Formula & Space group & Theory & Result \\
\hline
Sr2Mg3AlSn4 & P-4m2, No. 115 & DFT (r2SCAN) & nearest neighbours (Mg–Sn) 2.77 Å; nearest neighbours (Al–Sn) 2.88 Å; nearest neighbours (Sr–Mg) 3.67 Å \\
La2Rh & Pnma & DFT (r2SCAN) & reflectance (450 nm) 49 %; reflectance (550 nm) 51 %; reflectance (633 nm) 52 %; reflectance (650 nm) 51 % \\
Fe2VS4 & P-1, No. 2 & DFT (r2SCAN) & states at the Fermi level 0.44 per eV per atom \\
Mg5Pt6Zn & Immm, No. 71 & DFT (r2SCAN) & mean Bader basin volume (Mg) 5.0 Å³; mean Bader basin volume (Pt) 24.4 Å³; mean Bader basin volume (Zn) 10.8 Å³ \\
ordered Hf0.25Ti0.75O2 & P-1, No. 2 & DFT (r2SCAN) & bulk over shear modulus 2.09; longitudinal sound speed 6.29 km/s; transverse sound speed 3.40 km/s; mean sound speed 3.79 km/s; Debye temperature 520 K; minimum lattice thermal conductivity 1.5 W/(m K) \\
SrIrIn3Ga & Pmma, No. 51 & DFT (r2SCAN) & unscreened plasma energy of free electrons 3.86 eV; least unscreened plasma energy over polarisations 3.17 eV; lowest plasmon 12.42 eV; sunlight absorbed by an opaque piece 46 %; daylight through a 10 nm film 15 %; width of hyperbolic range 0.00 eV \\
BaSr2Au & R-3m, No. 166 & DFT (r2SCAN) & sizes of spin moments (with spin-orbit coupling, Ba) 0.16 μB \\
SrPuO4 & C2/m, No. 12 & r²SCAN+U & other spins edge below the valence band top 0.73 eV; other spins edge above the conduction band bottom 0.94 eV \\
RaU2O7 & I4_1/amd, No. 141 & DFT (r2SCAN) & field gradient Vzz (Ra) 4.15 ×10²¹ V/m²; field gradient's asymmetry (Ra) 0.00; field gradient Vzz (U) -86.5 ×10²¹ V/m²; field gradient's asymmetry (U) 0.17 \\
Ag2CdSnS4 & Pmn21 & r²SCAN+rVV10 shifted to the HSE06 gap & refractive index at 589 nm (along a) 2.53; refractive index at 589 nm (along b) 2.74; refractive index at 589 nm (along c) 2.73 \\
Ru2TiAl & P4/mmm, No. 123 & DFT (r2SCAN) & field gradient's asymmetry (Al) 0.00; quadrupole coupling size (Al) 2.76 MHz; highest NQR line (Al) 0.827 MHz \\
ScHf4TaGe4 & P4/m & DFT (r2SCAN) & log moment slope with log volume 0.09; hydrostatic bulk modulus 142 GPa \\